{"formula": "trigonal Sn4Ge7Si", "sg": "P3m1", "case": "(0001) in-plane biaxial strain of -3%, no out-of-plane cell relaxation", "xc": "MS2", "calculated band gap [eV]": 0.0}
{"formula": "ZnTe", "sg": "R3m", "xc": "HSE06", "calculated band gap [eV]": 2.3, "lab value": "ZnTe (cubic, F-43m): band gap 2.25 eV (300 K)"}